Computed values

rhombohedral BaCrF4 (R-3, rhombohedral) | the learned potential PET-OMATPES, at its own relaxed structure and not DFT's | equilibrium volume predicted by a machine-learned interatomic potential: 17.40 Å3/atom | formation energy ΔE_f with structures relaxed and evaluated by a machine-learned interatomic potential: -3.468 eV per atom | ΔE_MLIP vs. competing phases (all phases MLIP-relaxed): 63 meV atom⁻¹
tetragonal BaCo2Se2 (I4/mmm, tetragonal) | the learned potential PET-OMATPES, at its own relaxed structure and not DFT's | equilibrium volume predicted by a machine-learned interatomic potential: 20.82 Å3/atom | formation energy ΔE_f with structures relaxed and evaluated by a machine-learned interatomic potential: -0.837 eV per atom | ΔE_MLIP vs. competing phases (all phases MLIP-relaxed): 260 meV atom⁻¹
Ca2Tb3AlSi2 (Cmcm) | the learned potential PET-OMat, at its own relaxed structure and not DFT's | equilibrium volume predicted by a machine-learned interatomic potential: 26.61 Å3/atom | formation energy ΔE_f with structures relaxed and evaluated by a machine-learned interatomic potential: -0.426 eV per atom | ΔE_MLIP vs. competing phases (all phases MLIP-relaxed): 102 meV atom⁻¹
tetragonal TaNi4Ir4Si (P-4m2, tetragonal) | the learned potential PET-OMATPES, at its own relaxed structure and not DFT's | equilibrium volume predicted by a machine-learned interatomic potential: 12.67 Å3/atom | formation energy ΔE_f with structures relaxed and evaluated by a machine-learned interatomic potential: -0.406 eV per atom | ΔE_MLIP vs. competing phases (all phases MLIP-relaxed): 72 meV atom⁻¹